DFT results

S2Se2TaW (P-6m2, No. 187)
functional: DFT-LDA
density of states within about 0.2 eV of the Fermi level: 0.469 states/eV per atom

ZrHf3C4 (Cmmm), on the lattice of ZrTa3C4
functional: SOGGA
density of states within about 0.2 eV of the Fermi level: 0.138 states/eV per atom

Pd2PtV (P4/mmm, No. 123), -2.4% biaxial strain in the (100) plane
functional: HSE06 hybrid DFT
remark: doubtful: the cells may be in different spin or electronic states, so their differences needn't come from the stated change
density of states within about 0.2 eV of the Fermi level: 0.415 states/eV per atom
spin polarisation near the Fermi level: 13.57 %
largest spin moment on one atom: 1.787 μB
energy relative to the unstrained cell: 5.824 meV/atom
mean in-plane stress, positive in tension: -5.889 GPa

MoP (P-6m2)
functional: HSE06 hybrid DFT
density of states within about 0.2 eV of the Fermi level: 0.275 states/eV per atom
mean Fermi velocity: 8.447 10⁵ m/s

ordered GaTe0.5Se0.5 (R-3m, No. 166), +4.5% shear strain between [11-20] and [1-100]
functional: BEEF-vdW
density of states within about 0.2 eV of the Fermi level: 0.470 states/eV per atom
mean Fermi velocity: 8.048 10⁵ m/s
energy relative to the unstrained cell: 3.205 meV/atom
shear stress: 0.839 GPa

cubic perovskite FeO3Sr, +3% biaxial strain in the (110) plane, other dimensions held
functional: LDA+SOC
density of states within about 0.2 eV of the Fermi level: 0.252 states/eV per atom
largest spin moment on one atom: 2.772 μB
largest orbital moment on one atom, in size: 0.022 μB
measured: unstrained FeO3Sr (perovskite, Pm-3m): ordered moment = 2.7 μB (for Fe, 77 K, helical spin structure)

MoN5Ta2W2 (P3m1, No. 156), +0.8% uniaxial strain along [0001]
functional: DFT (PBEsol)
density of states within about 0.2 eV of the Fermi level: 0.413 states/eV per atom
energy relative to the unstrained cell: 1.154 meV/atom
uniaxial stress, positive in tension: 4.638 GPa

NiPtCu8 (P4/m), +1.6% biaxial strain in the (001) plane
functional: r²SCAN+rVV10+SOC
remark: doubtful
density of states within about 0.2 eV of the Fermi level: 0.426 states/eV per atom

MgPdPtSn (Pmmm, No. 47)
functional: DFT (PBEsol)
density of states within about 0.2 eV of the Fermi level: 0.364 states/eV per atom
mean Fermi velocity: 8.339 10⁵ m/s
shear modulus (Hill average): 37.05 GPa
Young's modulus (Hill average): 102.1 GPa
Drude plasma energy (mean over directions): 7.025 eV
resistivity times mean free path, ρλ (mean over directions): 9.739 10⁻¹⁶ Ω m²

CoMoPtTa (Pmmm, No. 47)
functional: HSE06 hybrid DFT
density of states within about 0.2 eV of the Fermi level: 0.359 states/eV per atom
mean Fermi velocity: 7.510 10⁵ m/s

NiScSi (P-62m, No. 189), on the lattice of ScNiAl
functional: DFT (PBEsol)
density of states within about 0.2 eV of the Fermi level: 0.392 states/eV per atom

WN (Pm-3m), +2% biaxial strain in the (001) plane
functional: HSE06 hybrid DFT
density of states within about 0.2 eV of the Fermi level: 0.210 states/eV per atom
energy relative to the unstrained cell: 26.13 meV/atom
mean in-plane stress, positive in tension: 17.63 GPa